Formula & Symmetry & System & Method & Remark & Result \\
\hline
SnGeSi12 & R3m, rhombohedral & (0001) biaxial strain, ε = -1.5% & GFN1-xTB (tight binding) & - & energy relative to the unstrained cell 5.168 meV/atom; mean in-plane stress, positive in tension -2.424 GPa \\
trigonal Te & - & applied [1-100]–[11-20] shear of +0.75% & r²SCAN+D4 & - & energy relative to the unstrained cell 0.065 meV/atom; shear stress 0.082 GPa \\
MgZnSc4Se8 & F-43m & -3% biaxial strain in the (001) plane, other dimensions held & MACE-MPA-0 (machine-learned potential) & - & energy relative to the unstrained cell 17.70 meV/atom; mean in-plane stress, positive in tension -4.007 GPa \\
K2TaNbO6 & P4/mmm, tetragonal & (001) biaxial strain, ε = +1% & PET-OMat-S (machine-learned potential) & - & energy relative to the unstrained cell 3.418 meV/atom; mean in-plane stress, positive in tension 4.065 GPa \\
GeSi2O6 & C2, monoclinic & uniaxially strained by -0.8% along [001] & rigid-ion Morse (force field) & - & energy relative to the unstrained cell 0.208 meV/atom; uniaxial stress, positive in tension -0.590 GPa \\
MgCd3Zn4O8 & P3m1 & +2% biaxial strain in the (0001) plane & MACE-MPA-0 (machine-learned potential) & - & energy relative to the unstrained cell 5.107 meV/atom; mean in-plane stress, positive in tension 2.849 GPa \\
MnI2 & - & isolated sheet, +2% uniaxial strain along the shortest lattice vector, other dimensions fixed & SevenNet-l3i5 (machine-learned potential) & - & energy relative to the unstrained cell 1.506 meV/atom; uniaxial stress, positive in tension 0.471 N/m \\
CuInTe2 & C2/m, monoclinic & +1% (100) biaxial strain, out-of-plane dimension fixed & MACE-MPA-0 (machine-learned potential) & - & energy relative to the unstrained cell 1.591 meV/atom; mean in-plane stress, positive in tension 0.967 GPa \\
ordered Si0.5Ge0.25Sn0.25 & R3m, rhombohedral & (10-10) biaxial strain, ε = +3% & PET-MAD-S 1.6 (machine-learned potential) & - & energy relative to the unstrained cell 18.71 meV/atom; mean in-plane stress, positive in tension 3.906 GPa \\
α-Si3N4 & - & uniaxially strained by +0.5% along [1-100] & PBEsol & - & energy relative to the unstrained cell 0.238 meV/atom; uniaxial stress, positive in tension 1.621 GPa \\
Sr2HfTiO6 & P4/m, tetragonal & (001) biaxial strain, ε = +0.75% & MACE-MPA-0 (machine-learned potential) & - & energy relative to the unstrained cell 1.336 meV/atom; mean in-plane stress, positive in tension 2.158 GPa \\
Fe2SSe & - & sheet, -1.5% uniaxial strain along a shortest lattice vector & PBE & doubtful & energy relative to the unstrained cell 0.843 meV/atom \\
Si4GeSn3 & Cm & +2.4% biaxial strain in the (001) plane, other dimensions held & PET-OMat-S (machine-learned potential) & - & energy relative to the unstrained cell 11.62 meV/atom; mean in-plane stress, positive in tension 2.797 GPa \\
PtNi2Al3 & Fmm2, orthorhombic & uniaxially strained by -2.4% along [100] & CHGNet 0.3.0 (machine-learned potential) & - & energy relative to the unstrained cell 3.251 meV/atom; uniaxial stress, positive in tension -3.248 GPa \\
ordered Ta0.5Nb0.5Si2 & P2, monoclinic & applied [001]–[100] shear of +1.12% & MACE-MPA-0 (machine-learned potential) & - & energy relative to the unstrained cell 0.796 meV/atom; shear stress 1.562 GPa \\
cubic K2SiF6 & Fm-3m, cubic & uniaxially strained by -1.6% along [001] & PBE & - & energy relative to the unstrained cell 0.497 meV/atom; uniaxial stress, positive in tension -0.374 GPa \\
hcp Ti & - & uniaxially strained by +3% along [11-20] & PET-OMat-S (machine-learned potential) & - & energy relative to the unstrained cell 7.250 meV/atom; uniaxial stress, positive in tension 3.490 GPa \\
MnSO4 & Cmcm & +0.8% uniaxial strain along [010] & SevenNet-0 (machine-learned potential) & - & energy relative to the unstrained cell 0.142 meV/atom; uniaxial stress, positive in tension 0.434 GPa \\
InGaO3 & R32, rhombohedral & applied [0001]–[1-100] shear of +4.5% & MACE-MPA-0+D3(BJ) (machine-learned potential) & - & energy relative to the unstrained cell 4.952 meV/atom; shear stress 3.078 GPa \\
WSSe & - & sheet, +0.5% biaxial strain in its plane & MACE-MPA-0+D3(BJ) (machine-learned potential) & - & energy relative to the unstrained cell 0.706 meV/atom; mean in-plane stress, positive in tension 0.743 N/m \\
Mg2CdO3 & C2/m & -0.75% biaxial strain in the (100) plane & PBEsol & - & energy relative to the unstrained cell 1.136 meV/atom; mean in-plane stress, positive in tension -2.106 GPa \\
Zr3Ti4N7 & Immm, orthorhombic & (100) biaxial strain, ε = -1% & PET-OMat-S (machine-learned potential) & - & energy relative to the unstrained cell 3.283 meV/atom; mean in-plane stress, positive in tension -4.963 GPa \\
ordered MgS0.5Se0.5 & P-4m2, tetragonal & (001) biaxial strain, ε = +3.6% & r²SCAN & - & energy relative to the unstrained cell 8.742 meV/atom; mean in-plane stress, positive in tension 1.531 GPa \\
ordered Mg0.75Cd0.25O & Pm-3m, cubic & (001) biaxial strain, ε = -1% & PET-OMAD-S (machine-learned potential) & - & energy relative to the unstrained cell 1.915 meV/atom; mean in-plane stress, positive in tension -2.937 GPa \\
MnPd2 & Pnma, orthorhombic & uniaxially strained by +0.5% along [001] & CHGNet 0.3.0 (machine-learned potential) & doubtful: it relaxed to a cell whose proportions differ from the given one's by over 8% & energy relative to the unstrained cell 0.058 meV/atom; uniaxial stress, positive in tension 0.204 GPa \\
CsSrCl3 & Cmcm, orthorhombic & +1.5% (100) biaxial strain, out-of-plane dimension fixed & SevenNet-l3i5+D3(BJ) (machine-learned potential) & - & energy relative to the unstrained cell 2.259 meV/atom; mean in-plane stress, positive in tension 0.679 GPa \\
GeSi5N8 & R-3m & +1.5% biaxial strain in the (0001) plane, other dimensions held & PBEsol & - & energy relative to the unstrained cell 8.921 meV/atom; mean in-plane stress, positive in tension 11.05 GPa \\
HfPtSi & Pnma, orthorhombic & (001) biaxial strain, ε = -1% & PET-OMAD-S (machine-learned potential) & - & energy relative to the unstrained cell 3.321 meV/atom; mean in-plane stress, positive in tension -3.425 GPa \\
ordered GaAs0.6Sb0.4 & R3m, rhombohedral & +3.6% (11-20) biaxial strain, out-of-plane dimension fixed & PET-OMat-S (machine-learned potential) & - & energy relative to the unstrained cell 24.93 meV/atom; mean in-plane stress, positive in tension 3.855 GPa \\
HfZr2TiO8 & C222 & +1.6% uniaxial strain along [001], other dimensions held & PBEsol & - & energy relative to the unstrained cell 2.862 meV/atom; uniaxial stress, positive in tension 4.213 GPa \\
ordered W0.875Mo0.125 & P-4m2, tetragonal & uniaxially strained by -2% along [110] & EAM (force field) & - & energy relative to the unstrained cell 6.717 meV/atom; uniaxial stress, positive in tension -6.436 GPa \\
La2FeCoSi2 & P-4m2, tetragonal & (001) biaxial strain, ε = -1.5% & PBEsol & - & energy relative to the unstrained cell 5.444 meV/atom; mean in-plane stress, positive in tension -3.118 GPa \\